* triclinic C12H13N5O2 [P-1]: r²SCAN+rVV10 shifted to the HSE06 gap threshold energy for direct absorption of 1 per micrometer 2.99 eV, calculated absorption threshold measured from the band-gap energy 0.22 eV, threshold energy for direct absorption of 10 per micrometer 3.06 eV, α at 589 nm (direct transitions only) 0.00 per μm, ideal solar cell efficiency for a 0.5 μm thick absorber with direct absorption only 4.9 %
* monoclinic Na3Tb2DyS6 [C2/m]: r²SCAN shifted to the HSE06 gap (remark: 4f levels left out) threshold energy for direct absorption of 1 per micrometer 3.97 eV, calculated absorption threshold measured from the band-gap energy 0.79 eV, threshold energy for direct absorption of 10 per micrometer 4.03 eV, α at 589 nm (direct transitions only) 0.00 per μm, ideal solar cell efficiency for a 0.5 μm thick absorber with direct absorption only 0.0 %
* orthorhombic K4OF2 [Pbam]: r²SCAN shifted to the HSE06 gap threshold energy for direct absorption of 1 per micrometer 3.37 eV, calculated absorption threshold measured from the band-gap energy 0.17 eV, threshold energy for direct absorption of 10 per micrometer 4.54 eV, α at 589 nm (direct transitions only) 0.00 per μm, ideal solar cell efficiency for a 0.5 μm thick absorber with direct absorption only 1.8 %
* tetragonal Mg2MnF6 [P42/mnm]: r²SCAN+U shifted to the HSE06 gap threshold energy for direct absorption of 1 per micrometer 7.13 eV, calculated absorption threshold measured from the band-gap energy 1.65 eV, threshold energy for direct absorption of 10 per micrometer 9.39 eV, α at 589 nm (direct transitions only) 0.00 per μm, ideal solar cell efficiency for a 0.5 μm thick absorber with direct absorption only 0.0 %
* K2SnTeO6 [R3]: r²SCAN shifted to the HSE06 gap threshold energy for direct absorption of 1 per micrometer 5.02 eV, calculated absorption threshold measured from the band-gap energy 0.63 eV, threshold energy for direct absorption of 10 per micrometer 5.36 eV, α at 589 nm (direct transitions only) 0.00 per μm, ideal solar cell efficiency for a 0.5 μm thick absorber with direct absorption only 0.0 %
* trigonal LiBaScBr6 [P-31c]: r²SCAN+rVV10 shifted to the HSE06 gap threshold energy for direct absorption of 1 per micrometer 4.75 eV, calculated absorption threshold measured from the band-gap energy 0.01 eV, threshold energy for direct absorption of 10 per micrometer 4.81 eV, α at 589 nm (direct transitions only) 0.00 per μm, ideal solar cell efficiency for a 0.5 μm thick absorber with direct absorption only 0.0 %
* BaP4O11 [P21/c]: r²SCAN shifted to the HSE06 gap threshold energy for direct absorption of 1 per micrometer 7.91 eV, calculated absorption threshold measured from the band-gap energy 0.81 eV, threshold energy for direct absorption of 10 per micrometer 8.98 eV, α at 589 nm (direct transitions only) 0.00 per μm, ideal solar cell efficiency for a 0.5 μm thick absorber with direct absorption only 0.0 %
* tetragonal NH4NO3 [P-421m]: r²SCAN+rVV10 shifted to the HSE06 gap threshold energy for direct absorption of 1 per micrometer 5.63 eV, calculated absorption threshold measured from the band-gap energy 0.45 eV, threshold energy for direct absorption of 10 per micrometer 6.85 eV, α at 589 nm (direct transitions only) 0.00 per μm, ideal solar cell efficiency for a 0.5 μm thick absorber with direct absorption only 0.0 %
* triclinic C13H11CuN3O2S [P-1]: r²SCAN+rVV10 shifted to the HSE06 gap threshold energy for direct absorption of 1 per micrometer 3.71 eV, calculated absorption threshold measured from the band-gap energy 0.32 eV, threshold energy for direct absorption of 10 per micrometer 4.36 eV, α at 589 nm (direct transitions only) 0.00 per μm, ideal solar cell efficiency for a 0.5 μm thick absorber with direct absorption only 0.6 %
* monoclinic CsRbGeOSeS [C2/m]: r²SCAN+rVV10 shifted to the HSE06 gap threshold energy for direct absorption of 1 per micrometer 3.86 eV, calculated absorption threshold measured from the band-gap energy 0.18 eV, threshold energy for direct absorption of 10 per micrometer 4.82 eV, α at 589 nm (direct transitions only) 0.00 per μm, ideal solar cell efficiency for a 0.5 μm thick absorber with direct absorption only 0.2 %
* monoclinic C10H28ClN5O11S [C2]: r²SCAN+rVV10 shifted to the HSE06 gap threshold energy for direct absorption of 1 per micrometer 5.96 eV, calculated absorption threshold measured from the band-gap energy 0.43 eV, threshold energy for direct absorption of 10 per micrometer 7.02 eV, α at 589 nm (direct transitions only) 0.00 per μm, ideal solar cell efficiency for a 0.5 μm thick absorber with direct absorption only 0.0 %
* rhombohedral Rb3K5H8 [R-3m]: r²SCAN shifted to the HSE06 gap threshold energy for direct absorption of 1 per micrometer 4.12 eV, calculated absorption threshold measured from the band-gap energy 0.13 eV, threshold energy for direct absorption of 10 per micrometer 4.38 eV, α at 589 nm (direct transitions only) 0.00 per μm, ideal solar cell efficiency for a 0.5 μm thick absorber with direct absorption only 0.0 %